Calculated properties

Compound & Space group & Case & Method & Calculated electronic band gap [eV] & expt. \\
\hline
chalcopyrite CuInS2 & No. 122 & -2% biaxial strain in the (100) plane & DFT (r2SCAN) & 0.37 & unstrained CuInS2 (chalcopyrite, I-42d): band gap = 1.54 eV (298 K) \\